Computed values

Within PBEsol, cubic zirconium(III) nitride is found to have a shear modulus of 161 GPa and a Young's modulus of 404 GPa. Experimentally, it has a shear modulus of 153 GPa (rock salt, average shear modulus) and a Young's modulus of 510 GPa (fcc).